Calculated properties

When an In atom (bonded to 5 O; 3.80 Å from the defect) at an O vacancy holding one H (charge +1; as H on metal; the missing O was bonded to 1 In, 2 Ga and 1 Zn; nearest metals Ga at 1.9 Å, Ga at 2.2 Å, In at 2.3 Å, Zn at 2.5 Å and Ga at 3.0 Å) in amorphous InGaZnO4 of low density (4.75 g/cm³) is calculated with LAK on r²SCAN geometries (remark: such values missed their lab check, which had only other elements; a learned potential made the glass), the ¹¹⁵In quadrupole coupling C_Q (eQV_zz/h) is -218 MHz.